First-principles data

- Al2NP [P3m1, No. 156], ε_biax = -0.5% in the (0001) plane: GGA-PBEsol lowest optical-branch frequency at the BZ center (negative for an imaginary mode) 141.2 cm⁻¹